| Formula | Symmetry | Functional | Result |
|---|---|---|---|
| CsLiPuBr$_{5}$ | C2/c, No. 15 | r2SCAN+U | d$_{NN}$(Li–Br) 2.55 angstrom; d$_{NN}$(Pu–Br) 2.88 angstrom; d$_{NN}$(Cs–Br) 3.55 angstrom |
| Pr$_{5}$Co$_{2}$B$_{6}$ | R-3m, No. 166 | DFT (r2SCAN) | distance between nearest boron atoms 1.82 angstrom; d$_{NN}$(Co–B) 2.11 angstrom; d$_{NN}$(Pr–B) 2.77 angstrom; d$_{NN}$(Pr–Co) 3.14 angstrom |
| NiPTe | Pmn2$_{1}$, No. 31 | DFT (r2SCAN) | d$_{NN}$(Ni–P) 2.31 angstrom; d$_{NN}$(Ni–Te) 2.56 angstrom |
| Ba$_{7}$RhAu$_{4}$ | Cm, No. 8 | DFT (r2SCAN) | d$_{NN}$(Ba–Rh) 2.97 angstrom; d$_{NN}$(Ba–Au) 3.23 angstrom |
| GeB2S4 | Cccm | DFT (r2SCAN) | d$_{NN}$(B–S) 1.92 angstrom; d$_{NN}$(Ge–S) 2.88 angstrom |
| WMo | Cmmm, No. 65 | DFT (r2SCAN) | d$_{NN}$(W–Mo) 2.74 angstrom |
| WNi$_{9}$Sn$_{2}$ | P4/mmm, No. 123 | DFT (r2SCAN) | distance between nearest nickel atoms 2.50 angstrom; d$_{NN}$(W–Ni) 2.50 angstrom; d$_{NN}$(Ni–Sn) 2.59 angstrom |
| Mn$_{3}$Pd$_{20}$P$_{6}$ | Fm-3m, No. 225 | DFT (r2SCAN) | d$_{NN}$(Pd–P) 2.34 angstrom; d$_{NN}$(Mn–Pd) 2.74 angstrom |
| Lu$_{2}$In | P6$_{3}$/mmc, No. 194 | DFT (r2SCAN) | d$_{NN}$(Lu–In) 3.02 angstrom; distance between nearest lutetium atoms 3.28 angstrom |
| EuNi$_{4}$B | P6/mmm, No. 191 | DFT (r2SCAN) | d$_{NN}$(Ni–B) 2.02 angstrom; distance between nearest nickel atoms 2.48 angstrom; d$_{NN}$(Eu–Ni) 2.88 angstrom |
| VP$_{3}$O$_{9}$ (vanadium(III) metaphosphate) | P2$_{1}$2$_{1}$2$_{1}$, No. 19 | r2SCAN+U | d$_{NN}$(P–O) 1.48 angstrom; d$_{NN}$(V–O) 1.97 angstrom |
| Rb$_{6}$MnTe$_{4}$ | P6$_{3}$mc, No. 186 | r2SCAN+rVV10 | d$_{NN}$(Mn–Te) 2.79 angstrom; d$_{NN}$(Rb–Te) 3.58 angstrom |
| BiTiBO$_{5}$ | C2/c, No. 15 | DFT (r2SCAN) | d$_{NN}$(B–O) 1.50 angstrom; d$_{NN}$(Ti–O) 1.84 angstrom; d$_{NN}$(Bi–O) 2.27 angstrom |
| BaGa$_{2}$Te$_{2}$Se$_{2}$ | Cccm, No. 66 | r2SCAN+rVV10 | d$_{NN}$(Ga–Se) 2.42 angstrom; d$_{NN}$(Ga–Te) 2.63 angstrom; d$_{NN}$(Ba–Se) 3.47 angstrom |
| C$_{30}$H$_{34}$O$_{8}$ | C2, No. 5 | r2SCAN+rVV10 | d$_{NN}$(C–H) 1.08 angstrom; distance between nearest carbon atoms 1.39 angstrom; d$_{NN}$(C–O) 1.41 angstrom |
| Cs3TmBi2S6 | C2/m | r2SCAN+rVV10 | d$_{NN}$(Tm–S) 2.73 angstrom; d$_{NN}$(Bi–S) 2.84 angstrom; d$_{NN}$(Cs–S) 3.43 angstrom |
| Mg$_{5}$Pd$_{4}$In$_{4}$ | I4/m, No. 87 | DFT (r2SCAN) | d$_{NN}$(Mg–Pd) 2.63 angstrom; d$_{NN}$(Pd–In) 2.70 angstrom |
| Tl$_{2}$CaMgCl$_{6}$ | C2/m, No. 12 | r2SCAN+rVV10 | d$_{NN}$(Mg–Cl) 2.48 angstrom; d$_{NN}$(Ca–Cl) 2.68 angstrom; d$_{NN}$(Tl–Cl) 3.20 angstrom |
| Fe$_{3}$PtSb$_{8}$ | P2/m, No. 10 | DFT (r2SCAN) | d$_{NN}$(Fe–Sb) 2.53 angstrom; d$_{NN}$(Pt–Sb) 2.68 angstrom |
| NaLi3Pa2Se6 | C2/m | DFT (r2SCAN) | d$_{NN}$(Li–Se) 2.68 angstrom; d$_{NN}$(Pa–Se) 2.71 angstrom; d$_{NN}$(Na–Se) 2.97 angstrom |
| Pd$_{4}$SnSb | Pnma, No. 62 | DFT (r2SCAN) | d$_{NN}$(Pd–Sn) 2.62 angstrom; d$_{NN}$(Pd–Sb) 2.65 angstrom |
| Ba$_{2}$SrAu | R3m, No. 160 | DFT (r2SCAN) | d$_{NN}$(Sr–Au) 3.15 angstrom; d$_{NN}$(Ba–Au) 3.25 angstrom; d$_{NN}$(Ba–Sr) 4.43 angstrom |
| Li$_{2}$Ca$_{3}$PuO$_{6}$ | C2/m, No. 12 | DFT (r2SCAN) | d$_{NN}$(Pu–O) 2.23 angstrom; d$_{NN}$(Ca–O) 2.32 angstrom; d$_{NN}$(Li–O) 2.34 angstrom |
| TlInCl$_{2}$ | Amm2, No. 38 | r2SCAN+rVV10 | d$_{NN}$(In–Cl) 2.70 angstrom; d$_{NN}$(Tl–Cl) 3.08 angstrom |